{"compound": "ferroelectric lithium niobate", "system": "Nb-site Mo (Mo_{Nb})", "method": "HSE06 hybrid DFT", "highest stable charge [e]": 1, "lowest stable charge [e]": -2}
{"compound": "HCHO on am-SiO2 with a surface OH concentration of 4.1×10¹⁴ cm⁻²", "system": "non-dissociative adsorption, θ = 0.69 nm⁻²", "method": "RPBE-D3//r2SCAN+rVV10", "remark": "the same calculation in r2SCAN+rVV10 missed its lab check; one small patch, and a learned potential made the glass; the surface is metastable, as it has a lower form; at best metastable, as a reacted form is lower in r2SCAN+rVV10", "adsorption energy (negative if bound) [eV]": -0.67}